With PBEsol, we obtain for tetragonal CuTaAl<sub>6</sub> [P4/mmm, No. 123] a minimum optical phonon frequency ω<sub>min</sub> at the Γ point (imaginary modes negative) of 59.56 cm⁻¹, a phonon-induced electrical resistivity parallel to the basal plane at room temperature of 24.90 μΩ-cm, a phonon resistivity ρ<sub>ph</sub> parallel to c at room temperature of 33.22 μΩ-cm, an electron-phonon coupling strength λ of 0.926 and a mean free path of electrons at room temperature of 4.359 nm.
With PET-MAD-S 1.6+D3(BJ) (machine-learned potential), we obtain for rhombohedral In<sub>4</sub>AlAs<sub>4</sub>Sb [R3m, No. 160] ([1-100]–[11-20] shear strain: +1.5%) a minimum optical phonon frequency ω<sub>min</sub> at the Γ point (imaginary modes negative) of 29.71 cm⁻¹.
With HSE06, we obtain for tetragonal La<sub>2</sub>Cu [I4/mcm, No. 140] a minimum optical phonon frequency ω<sub>min</sub> at the Γ point (imaginary modes negative) of 19.79 cm⁻¹.
With PBEsol, we obtain for orthorhombic PdSi<sub>2</sub>P<sub>3</sub> [Imm2, No. 44] a minimum optical phonon frequency ω<sub>min</sub> at the Γ point (imaginary modes negative) of 108.6 cm⁻¹.
Calculations on tetragonal ZnMnP [P4/nmm, No. 129] with PBEsol (remark: doubtful: it relaxed to a cell whose proportions differ from the given one's by over 8%) yield a minimum optical phonon frequency ω<sub>min</sub> at the Γ point (imaginary modes negative) of 106.8 cm⁻¹.
With HISS, we obtain for tetragonal Pd<sub>5</sub>AgSi [P4/mmm, No. 123] a minimum optical phonon frequency ω<sub>min</sub> at the Γ point (imaginary modes negative) of 73.27 cm⁻¹.
With PBEsol, we obtain for trigonal TiSi<sub>3</sub>C<sub>4</sub> [P3m1, No. 156] (+1.6% uniaxial strain parallel to [0001]) a minimum optical phonon frequency ω<sub>min</sub> at the Γ point (imaginary modes negative) of 103.7 cm⁻¹, a mean phonon thermal conductivity κ<sub>ph</sub> at a temperature of 300 K of 121.5 W/m-K, a lattice thermal conductivity κ<sub>⊥</sub> (normal to c) at room temperature of 160.0 W/m-K, a lattice thermal conductivity in the c direction at room temperature of 44.59 W/m-K and an orientation-averaged phonon thermal conductivity at room temperature for isotopically pure material of 136.4 W/m-K.
Calculations on hexagonal RbBaP [P6<sub>3</sub>/mmc, No. 194] with AM05 yield a minimum optical phonon frequency ω<sub>min</sub> at the Γ point (imaginary modes negative) of 50.33 cm⁻¹.
With r²SCAN, we obtain for YGaH6 [R-3m] (+2% biaxial strain in the (0001) plane) a minimum optical phonon frequency ω<sub>min</sub> at the Γ point (imaginary modes negative) of -568.9 cm⁻¹.
With r²SCAN, we obtain for orthorhombic CsRbLi<sub>2</sub>Zn<sub>2</sub>O<sub>4</sub> [C222, No. 21] a minimum optical phonon frequency ω<sub>min</sub> at the Γ point (imaginary modes negative) of 50.46 cm⁻¹, a ⟨ε<sub>∞</sub>⟩ of 3.417 and an orientationally averaged refractive index in the long-wavelength limit of 1.849.
Experimentally, unstrained BaTiO3 (P4mm) has an electronic permittivity of 5.76 (approximate, square of visible refractive index 2.4). With r²SCAN, we obtain for orthorhombic BaTiO<sub>3</sub> [Amm2, No. 38] ([010]–[001] shear strain: +4.5%) (remark: doubtful: the cell may not be fully relaxed) a minimum optical phonon frequency ω<sub>min</sub> at the Γ point (imaginary modes negative) of -92.50 cm⁻¹ and a ⟨ε<sub>∞</sub>⟩ of 5.365.
Calculations on monoclinic CsLiSnBr<sub>4</sub>Cl<sub>2</sub> [C2, No. 5] (-3% isotropic strain within the (001) plane) with WC yield a minimum optical phonon frequency ω<sub>min</sub> at the Γ point (imaginary modes negative) of 28.28 cm⁻¹.
With PBEsol, we obtain for TaMo2 [Cmcm] a minimum optical phonon frequency ω<sub>min</sub> at the Γ point (imaginary modes negative) of 124.2 cm⁻¹, an electron-phonon coupling strength λ of 0.275 and a mean free path of electrons at room temperature of 16.21 nm.
With r²SCAN, we obtain for rhombohedral MgCd<sub>2</sub>WO<sub>6</sub> [R3, No. 146] (pressurized to 2.5 GPa) a minimum optical phonon frequency ω<sub>min</sub> at the Γ point (imaginary modes negative) of 32.65 cm⁻¹, a ⟨ε<sub>∞</sub>⟩ of 4.931, an orientationally averaged refractive index in the long-wavelength limit of 2.221 and a double refraction (n<sub>e</sub> − n<sub>o</sub>) of -0.031.
Calculations on ZnIrBa2O6 [#225] (at 12 GPa) with r²SCAN (remark: not the ground state) yield a minimum optical phonon frequency ω<sub>min</sub> at the Γ point (imaginary modes negative) of 136.7 cm⁻¹.
Calculations on Mn4GaAl [Cmmm] with r²SCAN yield a minimum optical phonon frequency ω<sub>min</sub> at the Γ point (imaginary modes negative) of 201.6 cm⁻¹.
With r2SCAN+D3(BJ), we obtain for triclinic Ti<sub>2</sub>SnS<sub>5</sub>Te [P1, No. 1] a minimum optical phonon frequency ω<sub>min</sub> at the Γ point (imaginary modes negative) of 57.63 cm⁻¹.
With r²SCAN, we obtain for ZrIn2Ga [I4/mmm] (at 0.5 GPa) a minimum optical phonon frequency ω<sub>min</sub> at the Γ point (imaginary modes negative) of 87.54 cm⁻¹.
Calculations on cubic ordered Ba<sub>0.75</sub>Sr<sub>0.25</sub>O [Pm-3m, No. 221] ([110]–[001] shear strain: +1.5%) with PBEsol yield a minimum optical phonon frequency ω<sub>min</sub> at the Γ point (imaginary modes negative) of -90.05 cm⁻¹, a ⟨ε<sub>∞</sub>⟩ of 4.195 and an orientationally averaged refractive index in the long-wavelength limit of 2.048.
Calculations on orthorhombic SiS2 [Ibam] (+1.5% uniaxial strain along [100]) with LDA (remark: doubtful: it relaxed to a cell whose proportions differ from the given one's by over 8%) yield a minimum optical phonon frequency ω<sub>min</sub> at the Γ point (imaginary modes negative) of 78.18 cm⁻¹.
With PBEsol, we obtain for tetragonal LiCuSc<sub>2</sub>Se<sub>4</sub> [I-42m, No. 121] a minimum optical phonon frequency ω<sub>min</sub> at the Γ point (imaginary modes negative) of 51.00 cm⁻¹.
With HSE06, we obtain for tetragonal LaAg<sub>2</sub>Ga<sub>2</sub> [I4/mmm, No. 139] a minimum optical phonon frequency ω<sub>min</sub> at the Γ point (imaginary modes negative) of 55.91 cm⁻¹.
With PET-OMat-S+D3(BJ) (machine-learned potential), we obtain for monoclinic Sc<sub>4</sub>N<sub>2</sub>O<sub>3</sub> [C2/m, No. 12] a minimum optical phonon frequency ω<sub>min</sub> at the Γ point (imaginary modes negative) of 147.1 cm⁻¹, a mean phonon thermal conductivity κ<sub>ph</sub> at a temperature of 300 K of 9.462 W/m-K and an orientation-averaged phonon thermal conductivity at room temperature for isotopically pure material of 9.466 W/m-K.
With GFN1-xTB (tight binding), we obtain for In5GaP5As [P3m1] (+2% biaxial strain in the (11-20) plane) a minimum optical phonon frequency ω<sub>min</sub> at the Γ point (imaginary modes negative) of 26.77 cm⁻¹.